* N₂NbZr [P4/mmm, tetragonal], ε_biax = -1.2% in the (110) plane: GGA-PBE average volume per atom 11.2 A^3/atom
* VTe (vanadium monotelluride) [Cmcm, orthorhombic]: HSE calculated band gap E_g 0.33 eV
* SiSn₇ [P3m1, trigonal], ε_biax = +1.5% in the (0001) plane: r²SCAN lattice constant a 4.609 Å, c-axis length 14.81 Å, density 5.236 g/cc, mean nearest-neighbour distance 2.774 Å, shortest bond length from Si to its first coordination sphere 2.639 Å, distance from Si to its farthest first-shell neighbor 2.760 Å
* Ba₂Bi₂O₅ [P2₁/c, monoclinic]: WC calculated band gap E_g 2.06 eV